Computed values

Formula  Space group  System  Theory  Remark  CBM depth below vacuum [eV]
Y2NiZnO6  R-3  (11-20) surface, 10.9 Å film  r2SCAN+rVV10  -  5.8
BiSbTe3  P21/m  two-dimensional crystal, 2L  DFT-LDA  -  4.7
IrCs2OCl5  Cmcm  (001)-oriented surface, slab thickness = 17.3 Å  DFT-LDA  -  5.3
Rh2O3  Pbcn  (100) surface, 14.5 Å film  HSE  -  3.4
BiCaS2Br  C2/m  (110)-oriented surface, slab thickness = 7.7 Å  DFT-LDA  -  4.2
ordered In0.4Al0.6P0.6Sb0.4  R3m  (11-20)-oriented surface, slab thickness = 6.2 Å  DFT-LDA  -  5.0
SnGeO3  P21/c  two-dimensional crystal, 2L  r²SCAN  -  3.6
Sr-Sn compound Sr2Sn  -  (001) slab, ≈10 Å thick, Sr → Ca substitution at the outermost Sr sites  GGA-PBEsol  -  2.6
SnTiS2Se2  Imm2  (110)-oriented surface, slab thickness = 10.2 Å  r²SCAN  -  5.4
HfTi2VO8  Immm  (001) surface, 9.9 Å film  r²SCAN  -  5.7
nickel bismuth fluoride NiBi2F8  C2/m  two-dimensional crystal, 2L  HSE  not the ground state  3.8
pyrite-type GeN2  -  (001)-oriented surface, slab thickness = 4.7 Å  revTPSS  -  3.7
SnPt3S8  P2/m  sheet, 1 layer  HSE06+D3  -  4.4
magnesium hafnium arsenide MgHfAs2  R3m  (11-20)-oriented surface, slab thickness = 5.7 Å  r²SCAN  -  4.5
ordered In0.75Ga0.25Se0.75S0.25  -  two-dimensional crystal  TM  -  4.3
ordered Ga0.4Al0.6Sb  I-4m2  (100)-oriented surface, slab thickness = 6.5 Å  DFT-LDA  -  4.9
calcium mercury bromide CaHgBr2  R-3m  (11-20)-oriented surface, slab thickness = 8.3 Å  HISS  -  2.3
beryllium copper iodide BeCu2I4  I-42m  (101)-oriented surface, slab thickness = 5.3 Å  HSE  -  2.1
ZnGeN2  I-42d  (110) surface, 8.0 Å film  GGA-PBEsol  -  4.5
ordered In0.2Al0.8Sb  I-4m2  (100)-oriented surface, slab thickness = 6.6 Å  rev-vdW-DF2  -  4.9
BaMgS2  Pnma  (100) surface, 10.7 Å film  GGA-PBEsol  -  3.7
TlO3Cl  R3m  (11-20)-oriented surface, slab thickness = 11.9 Å  HSE  -  1.8
silver bromide AgBr3  R-3m  (11-20)-oriented surface, slab thickness = 8.4 Å  SCAN+rVV10  -  5.4
calcium titanium tin oxide Ca2Ti2SnO8  C2/m  (110)-oriented surface, slab thickness = 10.5 Å  GGA-PBEsol  -  3.1
Ga2AlNAs2  Cm  (010) surface, 5.6 Å film  mBEEF  -  4.5
HfTeSe4  C2/m  sheet, 3 layers  HSE06+D3  -  4.5
Mg3Hg2Se5  I-4m2  (100) surface, 6.4 Å film  HISS  -  3.8
In5N2As2Sb  Cm  (010)-oriented surface, slab thickness = 4.0 Å  HSE  -  3.5
aragonite CaCO3  Pnma  (001) surface, 7.9 Å film  HISS  -  0.6
ordered In0.8Ga0.2As0.8Sb0.2  Imm2  (010)-oriented surface, slab thickness = 8.6 Å  AM05  -  3.8
Rb2Se5  C2/m  (010) surface, 8.5 Å film  HSE  -  2.8
Ca2MgO3  P-3m1  (11-20) surface, 9.7 Å film  GGA-PBEsol  -  1.5